We ran DFT-LDA on the α-cristobalite SiO2(1 0 0) surface (4.9-Å-thick slab) and found that its electron affinity is 3.13 eV. In the lab, SiO2 (amorphous) shows an electron affinity of 0.9 eV (300 K, approximate).

We ran hybrid DFT (HSE06) on the BeZn2SSe2(11-20) surface (P3m1) (3.8-Å-thick slab) and found that its electron affinity is 2.64 eV.

We ran DFT (r2SCAN) on the MoO2(0 0 1) surface (Fd-3m) (8.1-Å-thick slab) and found that its electron affinity is 4.14 eV.

When the (110) surface of MgZnO2 (P4/mmm) (8.5 Å film) is calculated with DFT (PBEsol), the electron affinity is 3.32 eV.

When the CaC2(0 0 1) surface (I4/mmm) (9.5-Å-thick slab) is calculated with DFT (r2SCAN), the electron affinity is 4.19 eV.

When a two-dimensional crystal of InSbSe3 is calculated with vdW-DF-cx (remark: doubtful), the electron affinity is 5.16 eV.

We ran HSE06@PBE on the (001) surface of rock-salt SrS (Fm-3m) (9.0 Å film) and found that its electron affinity is 1.62 eV.

When a two-dimensional crystal of As2Te3 (C2/m) (1L) is calculated with PBE0@PBE, the electron affinity is 3.66 eV.

When the InAlO3(11-20) surface (R3c) (10.3-Å-thick slab) is calculated with hybrid DFT (HSE06), the electron affinity is 4.31 eV.

When the (100) surface of LaSi2TaO8 (I-4m2) (6.9 Å film) is calculated with DFT (PBE), the electron affinity is 4.08 eV.

When the chalcopyrite CdSnAs2(1 1 0) surface (I-42d) (6.5-Å-thick slab) is calculated with PBE+D3, the electron affinity is 4.48 eV. As measured, CdSnAs2 (I-42d) has an electron affinity of 4.9 eV.

We ran TPSS on the (110) surface of rock-salt RbH (Fm-3m) (4.2 Å film) and found that its electron affinity is 0.71 eV.

When the Te2As2S(0 1 0) surface (C2/m) (7.7-Å-thick slab) is calculated with HSE06@PBE, the electron affinity is 4.12 eV.

When the SrAgSF(1 0 0) surface (P4/nmm) (4.0-Å-thick slab) is calculated with DFT (PBEsol), the electron affinity is 3.40 eV.

When a two-dimensional crystal of BiSbS3 (R3m) (1L) is calculated with HSE06@PBE (remark: doubtful), the electron affinity is 4.96 eV.

We ran HSE03 on a two-dimensional crystal of PtS2 (P-3m1) (number of layers: 2) and found that its electron affinity is 4.67 eV.

When the (111) surface of Cu2O (Pn-3m) (9.7 Å film) is calculated with DFT (PBEsol), the electron affinity is 4.28 eV. When Cu2O (cuprite, Pn-3m) is measured, the electron affinity is 3.1 eV (300 K, approximate value).

We ran DFT-LDA on a two-dimensional crystal of GaTe (with +2.4% equibiaxial strain applied in the sheet plane) and found that its electron affinity is 4.27 eV.

We ran DFT (PBE) on the ScAlAs2(11-20) surface (R-3m) (3.8-Å-thick slab) and found that its electron affinity is 3.92 eV.

When a two-dimensional crystal of WSeS (C2/m) (number of layers: 2) is calculated with r2SCAN+D3(BJ), the electron affinity is 3.76 eV.

When a two-dimensional crystal of Bi2Sb2S3Te3 (C2/m) (1L) is calculated with HSE06@PBE, the electron affinity is 4.47 eV.

When the Cd3SSeTe(1 0 0) surface (Imm2) (4.4-Å-thick slab) is calculated with DFT (PBEsol), the electron affinity is 3.84 eV.

We ran DFT (r2SCAN) on the hexagonal BaCl2(10-10) surface (13.8-Å-thick slab) and found that its electron affinity is 1.92 eV.

We ran DFT (r2SCAN) on the LaAgO2(11-20) surface (P63/mmc) (3.8-Å-thick slab) and found that its electron affinity is 1.75 eV.